* (3-aminopropyl)triethoxysilane adsorbed on TiN(111), with a full layer of O in the places of the next N, coverage 0.68 per nm², intact: r²SCAN+rVV10 (remark: an idealized termination; a bond of the surface opens) length of the shortest adsorbate-to-surface N-Ti bond 2.08 Å, largest change in carbon-nitrogen bond length on adsorption 0.041 Å, largest change in nitrogen-hydrogen bond length on adsorption 0.030 Å, largest change in silicon-oxygen bond length on adsorption -0.020 Å
* HfCp(NMe2)3 adsorbed on bare rutile TiO2(110), coverage 0.87 per nm², intact: r²SCAN+rVV10 (remark: at best metastable, as a reacted form is lower in r2SCAN+rVV10) length of the shortest adsorbate-to-surface N-Ti bond 2.20 Å, largest change in hafnium-nitrogen bond length on adsorption 0.223 Å, largest change in hafnium-carbon bond length on adsorption -0.064 Å, largest change in carbon-nitrogen bond length on adsorption 0.030 Å
* CH$_3$NH$_2$* on Si-terminated C54-TiSi$_2$(111): rev-vdW-DF2 d(N_ads–Ti_surf), shortest 2.38 Å, C–H bond length in the adsorbate 1.10 Å, C–N bond length in the adsorbate 1.48 Å, N–H bond length in the adsorbate 1.03 Å